r²SCAN run on Li2CaThTe4 in P2/m, #10, neutral Li monovacancy (site 1 of 2), 32-atom simulation cell, with respect to the elemental phases finished: E_form = 2.7 eV
r2SCAN+D3(BJ) run on W2TiMoS8 in Pmm2, #25, neutral H at an interstitial site, 24-atom simulation cell, with respect to the elemental phases finished: E_form = -0.1 eV
HSE06 run on Ga2AlPSb2 in P1, #1, neutral Ga monovacancy (site 3 of 4), 36-atom simulation cell, with respect to the elemental phases (remark: doubtful: it includes the strain energy of another functional's geometry) finished: E_form = 3.2 eV
r²SCAN run on K2PbSSe in P-1, #2, neutral S-on-Se antisite defect, 30-atom simulation cell, with respect to the elemental phases finished: E_form = 0.0 eV
LDA run on CdZnS2 in P3m1, #156, neutral Cd monovacancy (site 2 of 3), 36-atom simulation cell, with respect to the elemental phases (remark: doubtful: it includes the strain energy of another functional's geometry) finished: E_form = 3.8 eV
GGA-PBEsol run on lead borophosphate (PbBPO5) in P3121, #152, neutral O monovacancy (next to 1 P), 24-atom simulation cell, with respect to the elemental phases finished: E_form = 4.0 eV
PET-OMAD-S (machine-learned potential) run on Sr2Mg6Sn3 in P31m, #157, neutral Sn-on-Mg antisite defect (10-fold site), 33-atom simulation cell, with respect to the elemental phases finished: E_form = -0.4 eV
PET-MAD-S 1.6 (machine-learned potential) run on SnGe4 in C2/m, neutral Ge vacancy (site 3 of 4), 30-atom cell, Sn-rich finished: E_form = 2.5 eV
HSE06 run on Hg5ZnS6 in P3m1, #156, neutral S monovacancy (site 6 of 6), 36-atom simulation cell, with respect to the elemental phases (remark: doubtful: it includes the strain energy of another functional's geometry) finished: E_form = 1.5 eV
r²SCAN run on HfTiSe2Te2 in P-3m1, neutral Se-on-Te antisite, 54-atom cell, from the pure elements (remark: doubtful: it includes the strain energy of another functional's geometry) finished: E_form = -1.0 eV
GGA-PBEsol run on Mg3ZrAu2 in Pmc21, #26, neutral Zr-on-Mg antisite defect (next to 5 Au, 4 Mg and 4 Zr), 24-atom simulation cell, with respect to the elemental phases finished: E_form = 0.4 eV
HSE06 run on In3AlP3As in Cm, neutral F interstitial, 32-atom cell, from the pure elements (remark: doubtful: it includes the strain energy of another functional's geometry) finished: E_form = -1.9 eV
r²SCAN run on Pt11Al5 in P2/m, #10, neutral Pt monovacancy (site 1 of 7), Pt-rich environment, 32 atoms per supercell finished: E_form = 1.7 eV
GGA-PBEsol run on In7P2As4Sb in P1, #1, neutral As-on-P antisite defect (site 2 of 2), 42-atom simulation cell, with respect to the elemental phases finished: E_form = 0.0 eV
HSE06 run on TaMo3S7Te in P3m1, #156, neutral Ta-on-Mo antisite defect (site 3 of 3), 36-atom simulation cell, with respect to the elemental phases (remark: doubtful: it includes the strain energy of another functional's geometry) finished: E_form = -0.8 eV
r²SCAN run on Cu6NbWTe8 in P-4m2, #115, neutral Te-on-Cu antisite defect (site 2 of 3), 32-atom simulation cell, with respect to the elemental phases finished: E_form = 2.2 eV
HSE06 run on Hf2Zr2MoC5 in R3m, #160, neutral C monovacancy (site 1 of 5), 30-atom simulation cell, with respect to the elemental phases (remark: doubtful: it includes the strain energy of another functional's geometry) finished: E_form = 1.0 eV
r²SCAN run on Mg2Sc2Cu in I4/mmm, neutral Mg vacancy, 25-atom cell, from the pure elements finished: E_form = 1.4 eV
GGA-PBEsol run on TiAl2 in P63/mmc, #194, neutral Ti monovacancy, Ti-rich environment, 36 atoms per supercell finished: E_form = 3.0 eV
r²SCAN run on MgAg6Al in P4/mmm, neutral Al vacancy, 32-atom cell, from the pure elements finished: E_form = 1.0 eV
rSCAN run on Ti3MoSi4 in Pm, #6, neutral Ti-on-Mo antisite defect, 32-atom simulation cell, with respect to the elemental phases (remark: doubtful: it includes the strain energy of another functional's geometry) finished: E_form = -1.2 eV
r²SCAN run on LaYPS in R3m, #160, neutral Y monovacancy, 52-atom simulation cell, with respect to the elemental phases finished: E_form = 3.8 eV
r²SCAN run on Pd5Cu5B2 in F-43m, #216, neutral O at an interstitial site, 24-atom simulation cell, with respect to the elemental phases finished: E_form = 0.1 eV
r2SCAN+rVV10 run on Pb2SnS2Se in Pm, #6, neutral Se monovacancy (next to 4 Pb and 2 Sn), 24-atom simulation cell, with respect to the elemental phases finished: E_form = 2.3 eV